formula & symmetry & method & theoretical smallest direct gap [eV] & theoretical band-gap energy (incl. SOC) [eV] \\
\hline
Hg$_{3}$CdTe$_{4}$ & P-43m, no. 215 & HSE06 & 0.33 & 0.00 \\